First-principles data

r2SCAN gives O_N–Vac_N in beta-Si₃N₄ (lowest formation energy configuration for each q) (remark: the pair may not be bound; not checked against measurements) a P_min (q = +2, E_F at VBM), lowest principal value of the elastic dipole tensor P_ij (P > 0 for expansion) of -15.0 eV, an elastic dipole tensor, middle principal component, q = +2, E_F at VBM, positive if the defect expands the lattice of -4.6 eV and a largest principal value of the elastic dipole tensor in charge state +2 with the Fermi level at the VBM (positive for lattice expansion) of 8.7 eV.
r2SCAN predicts that B_Al–Si_Al in Al1 N1 (lowest formation energy configuration for each q) (remark: not checked against measurements) has a P_min (q = -1, E_F at VBM), lowest principal value of the elastic dipole tensor P_ij (P > 0 for expansion) of -13.1 eV, an elastic dipole tensor, middle principal component, q = -1, E_F at VBM, positive if the defect expands the lattice of -10.0 eV and a largest principal value of the elastic dipole tensor in charge state -1 with the Fermi level at the VBM (positive for lattice expansion) of 5.7 eV.